{"formula": "a-Ti0.45Al0.42Hf0.13O1.79", "xc": "r2SCAN+rVV10", "remark": "a learned potential made the glass", "mass per unit volume [g/cc]": 4.523, "E-modulus [GPa]": 150, "mean number of nearest neighbours around a cation": 5.34, "average distance between bonded atoms [Å]": 1.920, "E_form [eV atom⁻¹]": -3.33}
{"formula": "a-Hf0.39Al0.33Y0.28O1.7", "xc": "r2SCAN+rVV10", "remark": "a learned potential made the glass", "mass per unit volume [g/cc]": 6.532, "E-modulus [GPa]": 128, "mean number of nearest neighbours around a cation": 5.84, "average distance between bonded atoms [Å]": 2.096, "E_form [eV atom⁻¹]": -3.63}
{"formula": "a-Te0.35S0.33Ge0.32", "xc": "r2SCAN+rVV10", "remark": "a learned potential made the glass", "mass per unit volume [g/cc]": 4.287, "E-modulus [GPa]": 21.3, "mean coordination": 2.69, "average distance between bonded atoms [Å]": 2.454, "E_form [eV atom⁻¹]": -0.102}
{"formula": "a-Si0.73B0.27O1.87", "xc": "r2SCAN+rVV10", "remark": "a learned potential made the glass", "mass per unit volume [g/cc]": 2.086, "E-modulus [GPa]": 47.4, "mean number of nearest neighbours around a cation": 3.72, "average distance between bonded atoms [Å]": 1.565, "E_form [eV atom⁻¹]": -2.85}
{"formula": "amorphous Co0.71Ta0.2Hf0.09 alloy", "xc": "r²SCAN", "remark": "a learned potential made the glass", "mass per unit volume [g/cc]": 11.96, "mean coordination": 12.5, "average distance between bonded atoms [Å]": 2.651, "E_form [eV atom⁻¹]": -0.00267}
{"formula": "a-Al0.42Si0.25B0.19Ca0.14O1.56", "xc": "r2SCAN+rVV10", "remark": "a learned potential made the glass", "mass per unit volume [g/cc]": 2.629, "E-modulus [GPa]": 82.3, "mean number of nearest neighbours around a cation": 4.29, "average distance between bonded atoms [Å]": 1.828, "E_form [eV atom⁻¹]": -3.05}
{"formula": "a-Ta0.41Hf0.27Zr0.27Al0.05O2.18", "xc": "r2SCAN+rVV10", "remark": "a learned potential made the glass", "mass per unit volume [g/cc]": 7.584, "E-modulus [GPa]": 122, "mean number of nearest neighbours around a cation": 6.09, "average distance between bonded atoms [Å]": 2.051, "E_form [eV atom⁻¹]": -3.38}
{"formula": "a-Ga0.46Zn0.37W0.17O1.57", "xc": "r2SCAN+rVV10", "remark": "a learned potential made the glass", "mass per unit volume [g/cc]": 5.659, "E-modulus [GPa]": 72.5, "mean number of nearest neighbours around a cation": 4.52, "average distance between bonded atoms [Å]": 1.908, "E_form [eV atom⁻¹]": -1.94}
{"formula": "a-Zn0.49Ga0.26W0.14Sn0.11O1.52", "xc": "r2SCAN+rVV10", "remark": "a learned potential made the glass", "mass per unit volume [g/cc]": 6.024, "E-modulus [GPa]": 94.3, "mean number of nearest neighbours around a cation": 4.70, "average distance between bonded atoms [Å]": 1.953, "E_form [eV atom⁻¹]": -1.86}
{"formula": "amorphous Zr0.74Si0.18Cu0.08 alloy", "xc": "r²SCAN", "remark": "a learned potential made the glass", "mass per unit volume [g/cc]": 6.254, "mean coordination": 12.1, "average distance between bonded atoms [Å]": 3.093, "E_form [eV atom⁻¹]": -0.287}
{"formula": "amorphous Fe48B22Co21Zr9", "xc": "r²SCAN", "remark": "a learned potential made the glass", "mass per unit volume [g/cc]": 7.417, "mean coordination": 12.0, "average distance between bonded atoms [Å]": 2.503, "E_form [eV atom⁻¹]": -0.0512}
{"formula": "amorphous Sb17Si13Se70", "xc": "a learned potential", "density (d) [g/cc]": 4.237, "atomic density (N) [atoms/nm³]": 32.04}